First-principles data

r2SCAN predicts that Sc4In2AsTe (Cmmm) has a K0 of 64 GPa.

MACE-MPA-0 (machine-learned potential) gives rhombohedral Hg₂Zn₂SSe₃ (R3m, #160) a K0 of 48 GPa.

PET-MAD-S 1.6 (machine-learned potential) predicts that tetragonal BaGaAlSe₄ (P4/nbm, #125) has a K0 of 29 GPa.

PET-OMAD-S (machine-learned potential) predicts that orthorhombic Mg₄Al (Immm, #71) has a K0 of 38 GPa.